DFT results

α-cristobalite SiO2 (101) with silanol number αOH = 4.9 nm⁻² (single silanols), C atom (in a molecule with no bond to the surface; bonded to H and 2 N; C-N 1.33 Å) of intact adsorbed 1,2,4-triazole, surface coverage 0.61 nm⁻² by r²SCAN ΔSCF on r²SCAN+rVV10 geometries (remark: not checked against measurements) => core-level C 1s binding-energy shift (relative to C bonded to H and 2 N in gaseous triazole, 1.32 and 1.34 Å from its heavy neighbours) 0.21 eV, initial-state part of the C 1s shift (relative to C bonded to H and 2 N in gaseous triazole, 1.32 and 1.34 Å from its heavy neighbours) 1.06 eV, final-state (screening) part of the C 1s shift (relative to C bonded to H and 2 N in gaseous triazole, 1.32 and 1.34 Å from its heavy neighbours) -0.85 eV